Compound, Space group, System, Theory, Seebeck coefficient with 10¹⁹ holes per cm³ at 600 K from the bands alone [μV/K], Conductivity mass with 10¹⁹ holes per cm³ at 600 K [mₑ], Complexity factor with 10¹⁹ holes per cm³ at 600 K, Peak power factor with holes at 600 K for 10 fs [μW/(cm K²)], Peak power factor with holes at 600 K for 10 fs along the best axis [μW/(cm K²)], Ratio of the best axis's peak power factor with holes at 600 K to the worst axis's at that doping
Ga4SnSb2Se, I-4, "temperature: 600, bands: hse06, doping: 19", "Boltzmann transport at a constant relaxation time (r2SCAN's bands fitted to HSE06's, with spin-orbit coupling)", 307, 0.39, 1.6, 21.2, 23.1, 1.3
monoclinic Hg₂CdTe₃, Cc, "temperature: 600, bands: hse06, doping: 19", "Boltzmann transport at a constant relaxation time (r2SCAN's bands fitted to HSE06's, with spin-orbit coupling)", 301, 0.48, 1.6, 13.1, 13.2, 1.0
triclinic Sr₄ZrN₄, P-1, "temperature: 600, bands: hse06, doping: 19", "Boltzmann transport at a constant relaxation time (r2SCAN's bands fitted to HSE06's, with spin-orbit coupling)", 507, 2.95, 0.8, 13.3, 25.7, 5.8
orthorhombic In₂Te₂S, Imm2, "temperature: 600, bands: hse06, doping: 19", "Boltzmann transport at a constant relaxation time (r2SCAN's bands fitted to HSE06's, with spin-orbit coupling)", 351, 0.64, 1.3, 25.6, 28.1, 1.2